Computed values

RPBE on r2SCAN+rVV10 geometries run on WZ AlN(0001) between (0001)-oriented ruthenium plates with no voltage across them, 8 cation planes thick, hcp Ru strained to fit the film, abrupt single-domain model, with 2/3 N added for each outermost cation at its top interface, polarized away from the top interface (remark: not checked against measurements; includes any change in the interface's reconstruction) finished: energy of the N-enriched interface relative to the stoichiometric one (N₂ reservoir at 0 K, no corrections) = 0.82 eV per N added
PBEsol on r2SCAN+rVV10 geometries run on shorted parallel-plate capacitor made of (0001)-oriented WZ AlN and (111)-oriented, titanium-terminated TiN electrodes, 8 cation planes thick, rock-salt TiN strained to fit the film, abrupt single-domain model, with 1 N added for each outermost cation at its top interface, polarized toward the top interface (remark: not checked against measurements; includes any change in the interface's reconstruction) finished: energy of the N-enriched interface relative to the stoichiometric one (N₂ reservoir at 0 K, no corrections) = -2.56 eV per N added